| Compound | Symmetry | System | Method | Remark | Transition level above valence band (+3/+1) [eV] | Pressure coefficient of the transition level's height above the valence band (+3/+1) [meV/GPa] | Pressure coefficient of the transition level's depth below the conduction band (+3/+1) [meV/GPa] |
|---|---|---|---|---|---|---|---|
| hafnium zirconate | Pc | complex of nitrogen on the oxygen site and titanium on the hafnium site, ordered alloy, ground-state structure in each charge state | DFT-HSE06 | not checked against measurements | 2.04 | -8 | 19 |